According to PET-OMAD-S (machine-learned potential), CuNb$_{2}$S$_{5}$O [P1, #1] (+4.5% uniaxial strain along [010]) has an E$_{strain}$ of 6.260 meV/atom and a σ$_{uniaxial}$ (tensile > 0) of 2.206 GPa.

At the DFT (LDA) level, Ag$_{2}$GeS$_{2}$Te [Cmc2$_{1}$, #36] (+4.5% shear strain between [010] and [001]) shows an E$_{strain}$ of 2.342 meV/atom and a shearing stress (τ) of 0.695 GPa.